{"compound": "ordered Hf0.5Zr0.5O2", "space_group": "Pc", "system": "Mg_Hf–Ta_Hf pair, polar orthorhombic phase, Hf and Zr in alternate (001) planes, charge -1, atom: Ta with 7 O at 1.87 to 2.25 Å, part of the defect", "method": "HSE06 ΔSCF on r²SCAN geometries", "remark": "such values missed their lab check, which had only other elements; the frozen core may make Ta's shifts 10 to 20% too large", "Ta 4f core-level shift with respect to Ta_Hf in the +1 charge state [eV]": -0.43}